crystal & space group & system & theory & remark & result \\
\hline
O$_6$RuScSr$_2$ & R$\bar{3}$ & N$_{O}$ center, sublattice concentration 1/18 & GGA-PBEsol & not the ground state; doubtful: two programs disagree under PBEsol & substitutional energy 3.50 eV \\
CoPtPdNi & I-4m2 & - & r²SCAN & doubtful: the cell isn't fully relaxed & formation energy -0.05 eV atom⁻¹ \\
stannite Cu$_2$GeTe$_4$Zn & - & As$_{Zn}$ center, sublattice concentration 1/4 & GGA-PBEsol & - & substitutional energy 1.77 eV \\
Ca4IrO6 & R-3c & Ba substituting for Ca (6-fold site), 1 in 16 & MACE-MPA-0 (machine-learned potential) & - & substitutional energy 2.35 eV \\
MoRhTi$_3$ & Cmcm & (001)-oriented surface, d$_{slab}$ = 4.4 Å & vdW-DF-C09 & doubtful: it includes the strain energy of another functional's geometry & surface energy per unit area 2.58 J m-2 \\
Pt$_2$ScSi$_2$ & P4/nmm & (100)-oriented surface, d$_{slab}$ = 7.7 Å & GGA-PBEsol & - & density of states within about 0.2 eV of the Fermi energy 0.656 states/eV per atom \\
Cd3Se2Te & Imm2 & (010) surface, 13.2 Å film & LDA & - & electron affinity 4.61 eV \\
MoS$_2$Te$_2$W & Pm & As$_{Te}$ center (site 2 of 4), sublattice concentration 1/8 & HSE06 & - & calculated widest band gap in the vicinity of the Fermi level 0.460 eV; calculated gap between the highest occupied and lowest unoccupied levels 0.000 eV \\
Ag$_2$Al & P2$_1$/m & (010)-oriented surface, d$_{slab}$ = 7.5 Å & PET-OMat-S (machine-learned potential) & - & surface energy per unit area 0.89 J m-2 \\
AuPdSc$_2$ & P4/mmm & - & MS-PBEl & - & calculated electronic band gap 0.00 eV \\
Ag$_6$AuZn$_2$ & - & (110)-oriented film, ~11 Å thick, indexed on the ordered crystal's axes & GGA-PBEsol & - & density of states within about 0.2 eV of the Fermi energy 0.233 states/eV per atom \\
Pt3NiAl5 & P3m1 & - & HSE06 & - & density of states within about 0.4 eV of the Fermi energy 0.387 states/eV per atom \\
V3AlN & Cmcm & - & HSE06 & - & calculated electronic band gap 0.00 eV \\
O$_2$S$_7$W$_3$ & Cmmm & - & r²SCAN & - & avg. distance from S to its 2 NNs 2.312 Å \\
InPd$_7$ & Fm$\bar{3}$m & Zn$_{In}$ center, sublattice concentration 1/4 & r²SCAN & - & density of states within about 0.4 eV of the Fermi energy 1.150 states/eV per atom \\
BiO$_3$Sr & R3 & N$_{O}$ center (site 1 of 2), 4.17% N doping & SCAN0 & - & calculated gap between the highest occupied and lowest unoccupied levels 2.409 eV; net magnetic moment of the simulation cell (spin only) 1 μ_B; maximum atom-resolved spin moment 0.392 μ_B \\